Computed values

Within r2SCAN meta-GGA, the Ru_Cu-C_i pair in cubic Cu (copper) (No. 225) (108-site supercell, 1.84 Å apart, sharing 4 host neighbours, C beside 5 Cu) (remark: not checked against measurements) is found to have a pair binding energy (positive when binding is favorable) of 1.031 eV.